Calculated properties

La2Pd15Ag2 (space group R-3m, No. 166)
functional: r²SCAN
net magnetization: 0.00 μB/atom

HfV3C (space group Pnma)
functional: r²SCAN
net magnetization: 0.00 μB/atom

Ti3ZnB4 (space group Pmmm)
functional: r²SCAN
net magnetization: 0.00 μB/atom

CaNi2Si (space group P63/mmc)
functional: r²SCAN+rVV10
net magnetization: 0.00 μB/atom

LiSiB (space group F-43m, No. 216)
functional: HSE06
net magnetization: 0.00 μB/atom

BaMn(AsO4)2 (space group C2/m, No. 12)
functional: r²SCAN+U
net magnetization: 0.00 μB/atom

Sc2InSe (space group P63/mmc, No. 194)
functional: r²SCAN+rVV10
net magnetization: 0.00 μB/atom

Cr3B2 (space group P4/mbm, No. 127)
functional: PBEsol
net magnetization: 0.00 μB/atom